Ca4 Cl1 F1 N2 (R-3m) was studied in diffusion Monte Carlo on cohesion (with LDA's fixed nodes, against r²SCAN), where its ΔE_coh (DMC − DFT) equals -0.19 eV atom⁻¹.